Calculated properties

With DD-PBE0 on HSE06 geometries, we obtain for V_Mg in Mg1 O1 (charge +2, spin 2, about D4h symmetry) (remark: HSE06, which gave the structure, may spread the hole too far) an integrated spin density summed over all Mg sites of -0.06 electrons and an integrated spin density summed over all O sites of 4.06 electrons.